First-principles data

crystal	space group	system	measured	theory	remark	result
hexagonal MgYGa	P-62m	(10-10) facet, 18.5-Å-thick slab	-	r2SCAN	-	DOS within ~0.2 eV of EF 0.468 states/eV per atom
monoclinic ordered Mg0.2Zn0.8O	C2/m	(100) facet, 17.4-Å-thick slab	-	LDA	-	valence band maximum below the vacuum level 5.04 eV
cubic zinc telluride (ZnTe)	F-43m	Sb dopant on a Te site, 1 of 16 replaced	undoped ZnTe (F-43m): band gap = 2.3 eV (bulk)	PBE	-	computed largest gap near EF 0.993 eV; computed ε(lowest unoccupied) − ε(highest occupied) 0.000 eV
TaN	P-62m	B substituting for N, 1 in 18	-	PBEsol	-	substitutional energy 2.79 eV
trigonal In6PAs5	P3m1	neutral In monovacancy (site 1 of 6), 36-atom cell, μi = μi(pure element)	-	LDA	-	E_f 3.94 eV
wurtzite LiBr	P63mc	neutral Br interstitial, 36-atom cell	-	r²SCAN+rVV10	-	total magnetization of the cell 1 Bohr magnetons; highest spin moment of any atom 0.348 Bohr magnetons
3R graphite (carbon)	-	substitutional N dopant, N doping level: 3.12%	undoped C (phase not stated): band gap = 5.48 eV (0 K, indirect)	LDA	-	computed largest gap near EF 0.200 eV; computed ε(lowest unoccupied) − ε(highest occupied) 0.000 eV
cubic germanium nitride (Ge3N4)	I-43d	neutral N monovacancy, supercell of 28 atoms	-	PBEsol	-	mean outward relaxation of the nearest neighbours around the defect -0.093 Å; largest atomic shift in the host crystal 0.128 Å
rhombohedral CsKPtCl3Br3	R3m	(11-20) facet, 3.7-Å-thick slab	-	HSEsol	-	computed VBM–CBM gap 3.19 eV
NaBeSb	P63/mmc	neutral Sb vacancy, under -1.6% of biaxial strain in the (0001) plane, 24-atom cell	-	PBEsol	-	mean outward relaxation of the nearest neighbours around the defect -0.032 Å; largest atomic shift in the host crystal 0.049 Å
trigonal ordered CuIn0.5Al0.5O2	P-3m1	Mg dopant on a Cu site, 1 of 8 replaced	-	PBE+U	doubtful	total magnetization of the cell 0.000 Bohr magnetons; highest spin moment of any atom 0.000 Bohr magnetons
monoclinic GeSi2N4	Cc	neutral Ge monovacancy, supercell of 28 atoms	-	r2SCAN	-	computed largest gap near EF 2.688 eV; computed ε(lowest unoccupied) − ε(highest occupied) 0.339 eV